When tetragonal Y2Au2Sn [P4_2/mnm, no. 136] (DFT-r2SCAN optimised crystal structure) is calculated with r2SCAN+SOC + Boltzmann transport with a constant mean free path (remark: the same calculation in r2SCAN missed its lab check; so anisotropic that a polycrystal's value can lie far from the mean), the ordinary Hall effect (OHE) coefficient in a weak a-axis magnetic field at 295 K (negative for electrons) is -7.57 ×10⁻¹⁰ m³/C, the normal Hall coefficient at 295 K in a weak magnetic field parallel to c (negative for n-type conduction) is 4.27 ×10⁻¹⁰ m³/C and the orientationally averaged weak-field ordinary Hall coefficient at 295 K is -3.62 ×10⁻¹⁰ m³/C.

We ran LAK + Boltzmann transport with a constant mean free path on orthorhombic lanthanum nickel dicarbide [Amm2, no. 38] (r2SCAN-optimized geometry with lattice parameters a < b < c) (remark: the same calculation in r2SCAN missed its lab check; a component's sign depends on the scattering that is assumed; so anisotropic that a polycrystal's value can lie far from the mean) and found that its ordinary Hall effect (OHE) coefficient in a weak a-axis magnetic field at 295 K (negative for electrons) is 4.77 ×10⁻¹⁰ m³/C, its ordinary RH (B ∥ b, B → 0, 295 K) is -1.54 ×10⁻¹⁰ m³/C, its normal Hall coefficient at 295 K in a weak magnetic field parallel to c (negative for n-type conduction) is -0.633 ×10⁻¹⁰ m³/C and its orientationally averaged weak-field ordinary Hall coefficient at 295 K is 0.868 ×10⁻¹⁰ m³/C.

We ran r2SCAN+SOC + Boltzmann transport with a constant mean free path on tetragonal CaZn2Ge2 [I4/mmm, no. 139] (DFT-r2SCAN optimised crystal structure) (remark: the same calculation in r2SCAN missed its lab check; a component's sign depends on the scattering that is assumed) and found that its ordinary Hall effect (OHE) coefficient in a weak a-axis magnetic field at 295 K (negative for electrons) is 2.16 ×10⁻¹⁰ m³/C, its normal Hall coefficient at 295 K in a weak magnetic field parallel to c (negative for n-type conduction) is -1.01 ×10⁻¹⁰ m³/C and its orientationally averaged weak-field ordinary Hall coefficient at 295 K is 1.10 ×10⁻¹⁰ m³/C.

When CaMo6S8 [R-3] (r2SCAN structure) is calculated with PBEsol + Boltzmann transport with a constant mean free path (remark: the same calculation in r2SCAN missed its lab check), the ordinary Hall effect (OHE) coefficient in a weak a-axis magnetic field at 295 K (negative for electrons) is 5.86 ×10⁻¹⁰ m³/C, the normal Hall coefficient at 295 K in a weak magnetic field parallel to c (negative for n-type conduction) is 3.61 ×10⁻¹⁰ m³/C and the orientationally averaged weak-field ordinary Hall coefficient at 295 K is 5.11 ×10⁻¹⁰ m³/C.

We ran r2SCAN + Boltzmann transport with a constant relaxation time on cubic Co4SnSb12 [Im-3, no. 204] (DFT-r2SCAN optimised crystal structure) (remark: this method missed its lab check on Hall coefficients for a constant mean free path) and found that its low-field Hall coefficient R0 at T = 295 K is -3.50 ×10⁻¹⁰ m³/C.

We ran r2SCAN + Boltzmann transport with a constant relaxation time on IrCuAl2 [Cmme] (r2SCAN structure, axes a < c < b) (remark: this method missed its lab check on Hall coefficients for a constant mean free path; a component's sign depends on the scattering that is assumed; so anisotropic that a polycrystal's value can lie far from the mean) and found that its ordinary Hall effect (OHE) coefficient in a weak a-axis magnetic field at 295 K (negative for electrons) is 68.4 ×10⁻¹⁰ m³/C, its ordinary RH (B ∥ b, B → 0, 295 K) is 30.3 ×10⁻¹⁰ m³/C, its normal Hall coefficient at 295 K in a weak magnetic field parallel to c (negative for n-type conduction) is 27.5 ×10⁻¹⁰ m³/C and its orientationally averaged weak-field ordinary Hall coefficient at 295 K is 42.1 ×10⁻¹⁰ m³/C.

When hexagonal Cu3Sn [P6_3/mmc, no. 194] (DFT-r2SCAN optimised crystal structure) is calculated with r2SCAN + Boltzmann transport with a constant mean free path (remark: this method missed its lab check), the ordinary Hall effect (OHE) coefficient in a weak a-axis magnetic field at 295 K (negative for electrons) is 1.46 ×10⁻¹⁰ m³/C, the normal Hall coefficient at 295 K in a weak magnetic field parallel to c (negative for n-type conduction) is 1.91 ×10⁻¹⁰ m³/C and the orientationally averaged weak-field ordinary Hall coefficient at 295 K is 1.61 ×10⁻¹⁰ m³/C.

When orthorhombic Sc3P2 [Pnma, no. 62] (DFT-r2SCAN optimised structure, b0 < a0 < c0) is calculated with HSE06 + Boltzmann transport with a constant relaxation time (remark: the same calculation in r2SCAN missed its lab check on Hall coefficients for a constant mean free path; the mean Hall coefficient's sign depends on the scattering that is assumed; so anisotropic that a polycrystal's value can lie far from the mean), the ordinary Hall effect (OHE) coefficient in a weak a-axis magnetic field at 295 K (negative for electrons) is -0.732 ×10⁻¹⁰ m³/C, the ordinary RH (B ∥ b, B → 0, 295 K) is 6.17 ×10⁻¹⁰ m³/C, the normal Hall coefficient at 295 K in a weak magnetic field parallel to c (negative for n-type conduction) is -0.507 ×10⁻¹⁰ m³/C and the orientationally averaged weak-field ordinary Hall coefficient at 295 K is 1.64 ×10⁻¹⁰ m³/C.

When purple plague (gold dialuminide) [Fm-3m, no. 225] is calculated with r2SCAN + Boltzmann transport with electron-phonon scattering (remark: this method missed its lab check on Hall coefficients for a constant mean free path), the low-field Hall coefficient R0 at T = 295 K is 1.77 ×10⁻¹⁰ m³/C and the phonon-limited Hall mobility μH at 295 K is 30 cm2/V·s.

We ran r2SCAN+SOC + Boltzmann transport with a constant mean free path on Lu6Ni2Sn [Immm] (r2SCAN structure, axes a < b < c) (remark: the same calculation in r2SCAN missed its lab check) and found that its ordinary Hall effect (OHE) coefficient in a weak a-axis magnetic field at 295 K (negative for electrons) is -4.95 ×10⁻¹⁰ m³/C, its ordinary RH (B ∥ b, B → 0, 295 K) is 10.3 ×10⁻¹⁰ m³/C, its normal Hall coefficient at 295 K in a weak magnetic field parallel to c (negative for n-type conduction) is 0.545 ×10⁻¹⁰ m³/C and its orientationally averaged weak-field ordinary Hall coefficient at 295 K is 1.95 ×10⁻¹⁰ m³/C.

We ran r2SCAN + Boltzmann transport with a constant relaxation time on Chevrel-phase lanthanum molybdenum sulfide (DFT-r2SCAN optimised crystal structure) (remark: this method missed its lab check on Hall coefficients for a constant mean free path; so anisotropic that a polycrystal's value can lie far from the mean) and found that its ordinary Hall effect (OHE) coefficient in a weak a-axis magnetic field at 295 K (negative for electrons) is 11.0 ×10⁻¹⁰ m³/C, its normal Hall coefficient at 295 K in a weak magnetic field parallel to c (negative for n-type conduction) is 54.7 ×10⁻¹⁰ m³/C and its orientationally averaged weak-field ordinary Hall coefficient at 295 K is 25.6 ×10⁻¹⁰ m³/C.

When tetragonal La2IrIn8 [P4/mmm, no. 123] (DFT-r2SCAN optimised crystal structure) is calculated with r2SCAN+SOC + Boltzmann transport with a constant mean free path (remark: the same calculation in r2SCAN missed its lab check; so anisotropic that a polycrystal's value can lie far from the mean), the ordinary Hall effect (OHE) coefficient in a weak a-axis magnetic field at 295 K (negative for electrons) is -2.83 ×10⁻¹⁰ m³/C, the normal Hall coefficient at 295 K in a weak magnetic field parallel to c (negative for n-type conduction) is -5.32 ×10⁻¹⁰ m³/C and the orientationally averaged weak-field ordinary Hall coefficient at 295 K is -3.66 ×10⁻¹⁰ m³/C.

We ran r2SCAN+SOC + Boltzmann transport with a constant relaxation time on tetragonal Y2Cu2In [P4/mbm, no. 127] (DFT-r2SCAN optimised crystal structure) (remark: the same calculation in r2SCAN missed its lab check on Hall coefficients for a constant mean free path) and found that its ordinary Hall effect (OHE) coefficient in a weak a-axis magnetic field at 295 K (negative for electrons) is 0.865 ×10⁻¹⁰ m³/C, its normal Hall coefficient at 295 K in a weak magnetic field parallel to c (negative for n-type conduction) is 2.56 ×10⁻¹⁰ m³/C and its orientationally averaged weak-field ordinary Hall coefficient at 295 K is 1.43 ×10⁻¹⁰ m³/C.

We ran LAK + Boltzmann transport with a constant relaxation time on Lu3Ni7B2 [P63/mmc] (r2SCAN structure) (remark: the same calculation in r2SCAN missed its lab check on Hall coefficients for a constant mean free path) and found that its ordinary Hall effect (OHE) coefficient in a weak a-axis magnetic field at 295 K (negative for electrons) is -3.40 ×10⁻¹⁰ m³/C, its normal Hall coefficient at 295 K in a weak magnetic field parallel to c (negative for n-type conduction) is 0.019 ×10⁻¹⁰ m³/C and its orientationally averaged weak-field ordinary Hall coefficient at 295 K is -2.26 ×10⁻¹⁰ m³/C.

We ran HSE06 + Boltzmann transport with a constant mean free path on B2 YCu (DFT-r2SCAN optimised crystal structure) (remark: the same calculation in r2SCAN missed its lab check) and found that its low-field Hall coefficient R0 at T = 295 K is 1.19 ×10⁻¹⁰ m³/C.

When hexagonal HfNiAl [P-62m, no. 189] (DFT-r2SCAN optimised crystal structure) is calculated with PBEsol + Boltzmann transport with a constant mean free path (remark: the same calculation in r2SCAN missed its lab check; so anisotropic that a polycrystal's value can lie far from the mean), the ordinary Hall effect (OHE) coefficient in a weak a-axis magnetic field at 295 K (negative for electrons) is 1.94 ×10⁻¹⁰ m³/C, the normal Hall coefficient at 295 K in a weak magnetic field parallel to c (negative for n-type conduction) is 85.4 ×10⁻¹⁰ m³/C and the orientationally averaged weak-field ordinary Hall coefficient at 295 K is 29.8 ×10⁻¹⁰ m³/C.

When Zr2NiAs2 [P63/mmc] (r2SCAN structure) is calculated with HSE06 + Boltzmann transport with a constant mean free path (remark: the same calculation in r2SCAN missed its lab check), the ordinary Hall effect (OHE) coefficient in a weak a-axis magnetic field at 295 K (negative for electrons) is -28.5 ×10⁻¹⁰ m³/C, the normal Hall coefficient at 295 K in a weak magnetic field parallel to c (negative for n-type conduction) is -26.7 ×10⁻¹⁰ m³/C and the orientationally averaged weak-field ordinary Hall coefficient at 295 K is -27.9 ×10⁻¹⁰ m³/C.

When hexagonal tricopper phosphide (DFT-r2SCAN optimised crystal structure) is calculated with PBEsol + Boltzmann transport with a constant relaxation time (remark: the same calculation in r2SCAN missed its lab check on Hall coefficients for a constant mean free path; a component's sign depends on the scattering that is assumed), the ordinary Hall effect (OHE) coefficient in a weak a-axis magnetic field at 295 K (negative for electrons) is -6.08 ×10⁻¹⁰ m³/C, the normal Hall coefficient at 295 K in a weak magnetic field parallel to c (negative for n-type conduction) is 44.2 ×10⁻¹⁰ m³/C and the orientationally averaged weak-field ordinary Hall coefficient at 295 K is 10.7 ×10⁻¹⁰ m³/C.

When CaCuIn2 [Cmcm] (r2SCAN structure, axes a < c < b) is calculated with r2SCAN+SOC + Boltzmann transport with a constant relaxation time (remark: the same calculation in r2SCAN missed its lab check on Hall coefficients for a constant mean free path), the ordinary Hall effect (OHE) coefficient in a weak a-axis magnetic field at 295 K (negative for electrons) is -2.35 ×10⁻¹⁰ m³/C, the ordinary RH (B ∥ b, B → 0, 295 K) is 5.31 ×10⁻¹⁰ m³/C, the normal Hall coefficient at 295 K in a weak magnetic field parallel to c (negative for n-type conduction) is 4.36 ×10⁻¹⁰ m³/C and the orientationally averaged weak-field ordinary Hall coefficient at 295 K is 2.44 ×10⁻¹⁰ m³/C.

We ran LAK + Boltzmann transport with a constant relaxation time on 1T-titanium(IV) selenide [P-3m1, no. 164] (DFT-r2SCAN optimised crystal structure) (remark: the same calculation in r2SCAN missed its lab check on Hall coefficients for a constant mean free path; without dispersion, so weakly bound layers or chains may lie too far apart; it has a gap, or nearly one, in some functional, so may be no metal; the lattice has imaginary phonons at 295 K in one or more functionals; the mean Hall coefficient's sign depends on the scattering that is assumed; so anisotropic that a polycrystal's value can lie far from the mean) and found that its ordinary Hall effect (OHE) coefficient in a weak a-axis magnetic field at 295 K (negative for electrons) is -47.3 ×10⁻¹⁰ m³/C, its normal Hall coefficient at 295 K in a weak magnetic field parallel to c (negative for n-type conduction) is 266 ×10⁻¹⁰ m³/C and its orientationally averaged weak-field ordinary Hall coefficient at 295 K is 57.1 ×10⁻¹⁰ m³/C.

We ran r2SCAN+SOC + Boltzmann transport with a constant relaxation time on cubic LiMgPdSb [F-43m, no. 216] (DFT-r2SCAN optimised crystal structure) (remark: the same calculation in r2SCAN missed its lab check on Hall coefficients for a constant mean free path; the lattice has imaginary phonons at 295 K in one or more functionals) and found that its low-field Hall coefficient R0 at T = 295 K is 15.5 ×10⁻¹⁰ m³/C.

When D0a NbNi3 (r2SCAN cell and atomic positions, with b > c > a) is calculated with r2SCAN+SOC + Boltzmann transport with a constant mean free path (remark: the same calculation in r2SCAN missed its lab check; a component's sign depends on the scattering that is assumed; so anisotropic that a polycrystal's value can lie far from the mean), the ordinary Hall effect (OHE) coefficient in a weak a-axis magnetic field at 295 K (negative for electrons) is 2.20 ×10⁻¹⁰ m³/C, the ordinary RH (B ∥ b, B → 0, 295 K) is 3.72 ×10⁻¹⁰ m³/C, the normal Hall coefficient at 295 K in a weak magnetic field parallel to c (negative for n-type conduction) is -0.170 ×10⁻¹⁰ m³/C and the orientationally averaged weak-field ordinary Hall coefficient at 295 K is 1.92 ×10⁻¹⁰ m³/C.

We ran HSE06 + Boltzmann transport with a constant mean free path on ThCr2Si2-type BaRh2As2 (DFT-r2SCAN optimised crystal structure) (remark: the same calculation in r2SCAN missed its lab check; the mean Hall coefficient's sign depends on the scattering that is assumed) and found that its ordinary Hall effect (OHE) coefficient in a weak a-axis magnetic field at 295 K (negative for electrons) is 0.321 ×10⁻¹⁰ m³/C, its normal Hall coefficient at 295 K in a weak magnetic field parallel to c (negative for n-type conduction) is 0.616 ×10⁻¹⁰ m³/C and its orientationally averaged weak-field ordinary Hall coefficient at 295 K is 0.419 ×10⁻¹⁰ m³/C.

When cubic silicon diphosphide (DFT-r2SCAN optimised crystal structure) is calculated with LAK + Boltzmann transport with a constant relaxation time (remark: the same calculation in r2SCAN missed its lab check on Hall coefficients for a constant mean free path; the mean Hall coefficient's sign depends on the scattering that is assumed), the low-field Hall coefficient R0 at T = 295 K is -11.8 ×10⁻¹⁰ m³/C.